Computed values

When the (11-20) surface of Ga2AsSb (space group P3m1) (8.4 Å film) is calculated with r²SCAN+D3(BJ)-ATM, the ionization potential is 5.15 eV.
We ran PBE+D3 on the (11-20) surface plane of rhombohedral lithium indium sulfide (space group R3m, No. 160) (7.5 Å thin film) and found that its ionization potential is 6.38 eV.